We ran PBE+D3(BJ) on a neutral W vacancy defect in NbWSSe$_{3}$ [#156] (24-atom supercell, elemental reference states) and found that its E$_{f}$ is 5.15 eV.

We ran GGA-PBE on a neutral Mo-on-Se antisite (next to 3 Mo) in WMoSe2Te2 [P3m1] (24-atom cell, from the pure elements) (remark: doubtful: it includes the strain energy of another functional's geometry) and found that its E$_{f}$ is 4.74 eV.

When a neutral N vacancy (site 5 of 8) in GeSi2N4 [Pm] (28-atom cell, from the pure elements) is calculated with GGA-PBE, the E$_{f}$ is 5.24 eV.

When a neutral Li vacancy defect in Li$_{2}$LaAl [#225] (32-atom supercell, elemental reference states) is calculated with optB88-vdW (remark: doubtful: it includes the strain energy of another functional's geometry), the E$_{f}$ is 0.59 eV.

We ran PET-OMat-S (machine-learned potential) on a neutral Al vacancy defect in Ga$_{3}$AlN$_{4}$ [#215] (32-atom supercell, elemental reference states) and found that its E$_{f}$ is 9.19 eV.

We ran MACE-MPA-0 (machine-learned potential) on a neutral Cd vacancy defect (next to 4 Se) in Zn$_{2}$Cd$_{2}$Se$_{3}$Te [#156] (32-atom supercell, elemental reference states) and found that its E$_{f}$ is 2.17 eV.

When a neutral Ti vacancy defect in TiGeSi [#15] (36-atom supercell, elemental reference states) is calculated with GGA-PBE, the E$_{f}$ is 3.34 eV.

We ran r²SCAN on a neutral B interstitial defect in TiMoN$_{2}$ [#164] (36-atom supercell, elemental reference states) and found that its E$_{f}$ is 2.36 eV.

When a neutral O vacancy defect (site 4 of 6) in zinc metasilicate [#8] (40-atom supercell, elemental reference states) is calculated with r²SCAN (remark: doubtful: it relaxed to a cell whose proportions differ from the given one's by over 8%), the E$_{f}$ is 5.73 eV.

We ran GGA-PBEsol on a neutral Si-on-C antisite (next to 1 Si and 3 Ta) in TaSiC$_{2}$ [#186] (32-atom supercell, elemental reference states) and found that its E$_{f}$ is 2.41 eV.

We ran PW91 on a neutral Hf vacancy defect in Pb$_{2}$HfTiO$_{6}$ [#99] (40-atom supercell, elemental reference states) (remark: doubtful: it includes the strain energy of another functional's geometry) and found that its E$_{f}$ is 14.54 eV.

When a neutral Pb-on-Ti antisite (site 2 of 2) in Ti$_{6}$GaPb [#187] (24-atom supercell, elemental reference states) is calculated with PET-MAD-S 1.6 (machine-learned potential), the E$_{f}$ is 1.25 eV.